Ge1 Si1 Zr4 (space group No. 97), -4.5% (100) biaxial strain; AM05; atomic volume: 18 Å³ per atom
tin sesquioxide (space group No. 148), -1.2% (0001) biaxial strain; r²SCAN+rVV10; out-of-plane strain ε_⊥ for the (0001) orientation: 1.238 %
Se1 Te1 W1 (space group No. 6); rVV10; calculated minimum direct band gap: 1.142 eV
Ag3 Se2 Ta1 Te2 (space group No. 35); PET-OMAD-S (machine-learned potential); polycrystalline shear modulus in the Voigt-Reuss-Hill approximation: 10.83 GPa; Hill-averaged Young's modulus: 28.04 GPa; polycrystalline Poisson's ratio ν (Hill average): 0.295; isotropic aggregate V_P: 2.421 km/s; aggregate shear-wave velocity V_S: 1.305 km/s; Debye temperature from elastic wave velocities: 139.7 K
1T-VSe2 (space group P-3m1), +4.5% shear strain between [1-100] and [11-20]; DFT (LDA); density of electronic states g(E) within roughly 0.2 eV on either side of the Fermi level: 0.753 states/eV per atom; average Fermi velocity: 3.260 10⁵ m/s; maximum local spin moment: 0.000 Bohr magnetons; spin polarization near the Fermi level: 0.78 %
Ga3Al2AsN2P2 (space group Cm); DFT (r2SCAN); atomic volume: 16 Å³ per atom
Hg4S3Te (space group Pmn21); HISS+SOC; electron effective mass m*: 0.06 m₀
beryllium oxide (space group No. 176); HSE06+BSE; lowest direct exciton binding energy: 0.817 eV; lowest bright exciton energy: 7.427 eV; refractive index at 589 nm including excitonic effects: 1.692 [lab value: BeO (hexagonal, P63mc): refractive index = 1.72 (at 589 nm); BeO (wurtzite, P63mc): exciton binding energy = 175 meV, or 0.175 eV]
Ti6Ga2O (space group P-3m1); DFT (LDA); lowest q = 0 optical phonon frequency ν_opt (minus sign if imaginary): 42.73 cm-1
Rb3 Sc3 Se5 Te1 (space group No. 8); DFT (PBEsol); B_0: 41 GPa
Ga4 N5 Sc1 (space group No. 119); DFT (LDA); calculated E_gap: 1.9 eV
Nb5 S6 Ta1 (space group No. 162), +1% (0001) biaxial strain; DFT (r2SCAN); unit cell dimension a: 5.753 angstrom; cell length c: 6.590 angstrom; volumetric mass density: 7.367 g/cm^3; ⟨d_NN⟩: 2.522 angstrom; min. Nb–1NN distance: 2.525 angstrom; largest Nb–ligand distance in the first coordination shell: 2.536 angstrom
Ag3 Hf1 K1 Se4 (space group No. 215); DFT (PBEsol); static relative permittivity: 7
Cl4 Ga1 O1 Ta1 (space group No. 5); rVV10; lowest q = 0 optical phonon frequency ν_opt (minus sign if imaginary): 14.93 cm-1
In3AlN4 (space group P-43m), +2% biaxial strain in the (001) plane; DFT (PBEsol); strain energy E_s: 5.223 meV atom⁻¹; avg. in-plane stress (+ = tension): 3.045 GPa
Al3 As3 Ga1 N1 (space group No. 160); DFT (PBEsol); density of electronic states g(E) within roughly 0.2 eV on either side of the Fermi level: 0.077 states/eV per atom
Sc3Pt2Al (space group Immm); hybrid DFT (HSE06); calculated E_gap: 0.0 eV
zinc-blende InP (space group F-43m), -1.5% biaxial strain in the (110) plane; Vashishta (force field); strain energy E_s: 4.383 meV atom⁻¹; avg. in-plane stress (+ = tension): -1.852 GPa
Br2 Cl1 Cs4 F4 I1 (space group No. 38); DFT (r2SCAN); unit cell dimension a: 6.067 angstrom; lattice constant b: 6.083 angstrom; cell length c: 20.47 angstrom; volumetric mass density: 4.087 g/cm^3; ⟨d_NN⟩: 2.620 angstrom
As1 Te2 (space group No. 12), under +1.5% shear between [001] and [010]; DFT (r2SCAN); lowest q = 0 optical phonon frequency ν_opt (minus sign if imaginary): 37.78 cm-1
beta-tin; HSE12s (remark: without LO-TO splitting); highest phonon wavenumber at q = 0 (without LO–TO splitting): 127 cm-1 [lab value: highest zone-centre phonon = 132.5 cm⁻¹ (β-Sn, Γ5 mode, neutron scattering)]
As1 Ga1 In1 P1 (space group No. 160); rev-vdW-DF2; atomic volume: 25 Å³ per atom
Cu2 P1 S4 (space group No. 121); WC; atomic volume: 19 Å³ per atom
Ge1 O8 Sc4 (space group No. 12); DFT (PBEsol); calculated E_gap: 3.4 eV